First-principles data

Calculations on In substituting for Zr in monoclinic ZrO2 (P21/c) (1 in 16) with LDA (remark: doubtful: it includes the strain energy of another functional's geometry) yield a substitutional energy of 8.30 eV.

With HSE06, we obtain for a potassium substitutional on cesium (K_Cs) in CsMg2Zn2As3 (P-4m2) (sublattice concentration 1/4) (remark: doubtful: it includes the strain energy of another functional's geometry) a substitutional energy of 0.25 eV.

With PBEsol, we obtain for a tin substitutional on tellurium (Sn_Te) in NiAs-type magnesium telluride (P6_3/mmc) (sublattice concentration 1/36) (remark: doubtful) a substitutional energy of 2.97 eV.

With r2SCAN, we obtain for a bromine substitutional on chlorine (Br_Cl) in SrO6Cl2 (Fdd2) (sublattice concentration 1/8) (remark: doubtful) a substitutional energy of 0.42 eV.